wet-etch step in which aqueous HCl cleaves the Si-H bond on silicon (modeled as the cluster Si(SiH₃)₃-H), 3 further explicit waters, etchant at 1 mol/L, its parts already together, direct path with no adduct by DLPNO-CCSD(T)/CBS//B3LYP-D4 plus ωB97M-V/SMD solvation (remark: this method missed its lab check) → Gibbs free energy of association of the separated reactants into the reactant complex at 25 °C 31.7 kJ mol⁻¹, relative Gibbs free energy of the TS for Si–Cl formation, Si–H cleavage and H transfer at 25 °C (separated reactants = 0) 107.1 kJ mol⁻¹, relative free energy of the product complex (PC) at 25 °C, with the sum of the isolated reactants set to zero -9.4 kJ mol⁻¹
tetragonal P42/nmc Hf₀.₅Zr₀.₅O₂ with Y substituting 6.25% of the cation sites and charge-compensating vacancies on 1.56% of the O sites, clamped to the polar phase's (001) plane at 0% biaxial strain, in its own lowest orientation, one quasi-random Hf15Zr15Y2O63 cell by PBEsol (remark: not checked against measurements; the tetragonal cell is distorted, and is tetragonal only on average) → average ion-clamped dielectric constant ε_∞ 5.25
Al-terminated θ-CuAl2(100) under a thin melt-quenched SiO2 layer, layer of 39 atoms per nm², mean of 2 samples, cut with its top layer 1.09 Å above the next (Al) layer, 115 Å² surface cell by r2SCAN + Boltzmann transport (remark: this method missed its lab check on pure metals; a learned potential made the layer; the bare face reconstructs in this cell) → fraction of drift momentum lost in surface scattering, 1 - p (0 if specular) 0.808, Δρ·d per surface, thick-film limit, averaged over current directions 11.79 μΩ cm nm, one surface's contribution to (ρ − ρ_0)d in a thick film with current along [001] 10.35 μΩ cm nm, one surface's contribution to (ρ − ρ_0)d in a thick film with current along [010] 13.22 μΩ cm nm
NH₂/Mo(321), 1.11 nm² cell by rev-vdW-DF2 → surface work function at 0.9 adsorbates/nm² 4.12 eV, mean Bader charge per adsorbate at 0.9 per nm² -0.51 e, surface work function at 3.6 adsorbates/nm² 3.18 eV, mean Bader charge per adsorbate at 3.6 per nm² -0.51 e, surface work function at 5.4 adsorbates/nm² 2.84 eV, mean Bader charge per adsorbate at 5.4 per nm² -0.50 e
elementary step MoOI₃* + * → MoI₃* + O* on Mo₃Si(110) with Si termination by rev-vdW-DF2 → Mo-O bond length in the transition state (breaking bond) 2.77 Å, abs(ν_imag) at the TS, rigid slab 186 cm^-1, net Bader charge of the adsorbate at the transition state -1.72 e, zero-point energy correction to the forward activation energy -0.03 eV
OH-terminated α-cristobalite SiO₂(101) (single silanols, 4.9 nm⁻²), ordered monolayer of the aminosilane C16H21NSi (O-H* + R-SiMe2(NMe2) → O-SiMe2R* + HNMe2, R = biphenyl-4-yl), 2.45 molecules per nm², 2 per cell by rev-vdW-DF2 → number of adsorbate–surface bonds averaged over the molecules 1 per molecule, mean bond length between adsorbate Si and surface O 1.69 Å
a-Al₂O₃ with a surface OH coverage of 7.2 per nm², MoO2Cl2 adsorbed on a full inhibitor layer of aniline (bound by aniline + OH* → C6H6N* + H2O; 4.5 per nm²), 1.11 nm² cell, gas at 10 Pa by transition-state theory on optB88-vdW//r2SCAN+rVV10 (remark: not checked against measurements; one patch of a glass that a learned potential made; the slab has a lower form; with estimated vibrations) → log10 θ_eq of the intact molecule at 400 °C, neglecting reactions -10.4
ferroelectric o-phase (Pca21) Hf₀.₅Zr₀.₅O₂ (001) layer between two grounded W (110) contacts, 8 cation planes thick, ordered alloy, bcc W strained to fit the film, abrupt single-domain model, polarization counted from cubic fluorite, with 1/2 F added for each outermost cation at its top interface, polarized away from the top interface by r2SCAN+rVV10 (remark: not checked against measurements) → polarization along the film normal for the mid-film structure at zero electric field, with respect to cubic fluorite 60.3 μC cm⁻², electric displacement D at the film center 61.4 μC cm⁻², out-of-plane strain ε_33 at the film's midplane (reference: bulk at the same in-plane lattice) -0.3 %, bulk-averaged out-of-plane polar cation–anion offset Δz_bulk 0.29 Å